First-principles data

dimer-reconstructed Si(100)-(2×1) surface, each dimer atom capped by one H, after uptake of 1.7 HF nm⁻², 1.18 nm² cell
functional: r2SCAN+rVV10
remark: a rebuilt layer, which a real surface needn't reach; from a provisional projection
mean ICOHP per F-Si bond, added F with 1 Si neighbors: -8.24 eV
ICOBI_avg (F–Si) for added F with 1 F–Si bonds: 0.66